First-principles data

| Compound | Space group | Method | Remark | Result | lab value |
|---|---|---|---|---|---|
| Eu1 K2 Se5 Si1 | P21/c | HSEsol | - | site-resolved spin magnetic moment of Eu 6.92 μ_B | - |
| rock-salt EuTe | Fm-3m | LDA | - | site-resolved spin magnetic moment of Eu 6.77 μ_B | ordered moment = 6.94 μB (NaCl type, for Eu, extrapolated to 0 K) |
| europium diselenide (EuSe2) | I4/mcm | r²SCAN | - | site-resolved spin magnetic moment of Eu 6.74 μ_B | - |
| rock-salt europium monoxide | - | rev-vdW-DF2 | - | site-resolved spin magnetic moment of Eu 6.55 μ_B | ordered moment = 6.9 μB (rock salt, for Eu) |
| B20 Eu9 Mg1 O41 S2 | P63/m | r²SCANh | - | site-resolved spin magnetic moment of Eu 6.41 μ_B | - |
| europium oxysulfate (Eu2O2(SO4)) | C2/c | LDA | - | site-resolved spin magnetic moment of Eu 5.96 μ_B; site-resolved spin magnetic moment of O 0.20 μ_B | - |
| Eu2 Ge2 O1 S6 Zn1 | P-421m | revPBE+D3 | - | site-resolved spin magnetic moment of Eu 6.71 μ_B | - |
| EuIrGe3 | I4mm | revPBE+D3 | - | site-resolved spin magnetic moment of Eu 6.68 μ_B | - |
| perovskite europium manganite | - | PBE+U | - | site-resolved spin magnetic moment of Eu 6.16 μ_B; site-resolved spin magnetic moment of Mn 3.43 μ_B | - |
| Cd1 Eu1 Ge1 S4 | Ama2 | r²SCAN0 | - | site-resolved spin magnetic moment of Eu 6.93 μ_B | - |
| monazite europium phosphate | - | HSE06 | - | site-resolved spin magnetic moment of Eu 5.92 μ_B | - |
| europium(III) tungstate (Eu2W3O12) | C2/c | PBE+U | - | site-resolved spin magnetic moment of Eu 6.01 μ_B | - |
| Cd1 Eu1 Ge1 Se4 | Ama2 | RPBE | - | site-resolved spin magnetic moment of Eu 6.86 μ_B | - |
| europium titanate (EuTiO3) | Pm-3m | RPBE | - | site-resolved spin magnetic moment of Eu 6.66 μ_B | - |
| cubic europium(II) fluoride | - | rev-vdW-DF2 | - | site-resolved spin magnetic moment of Eu 6.71 μ_B | - |
| Eu1 Li1 P1 Se4 | Ama2 | BLYP | it relaxed far from the starting structure | site-resolved spin magnetic moment of Eu 6.78 μ_B | - |
| europium iron garnet (Eu3Fe5O12) | - | r²SCAN0 | - | site-resolved spin magnetic moment of Eu 5.94 μ_B; site-resolved spin magnetic moment of Fe 4.11 μ_B | - |
| Eu1 Pd2 Si2 | I4/mmm | r²SCAN+D3 | - | site-resolved spin magnetic moment of Eu 6.70 μ_B | - |